{"formula": "indium gallium oxide (amorphous, 1 In per 2 Ga)", "case": "108 O atoms, defect-free, quenched sample 3", "xc": "HSE06 on r2SCAN geometries", "remark": "such values missed their lab check; a learned potential made the glass", "mean size of the quadrupole coupling C_Q of ¹⁷O (over all) [MHz]": 4.47, "mean size of the quadrupole coupling C_Q of ¹⁷O (over the 78 bonded to 3 metals) [MHz]": 5.19, "mean size of the quadrupole coupling C_Q of ¹⁷O (over the 30 bonded to 4 metals) [MHz]": 2.59}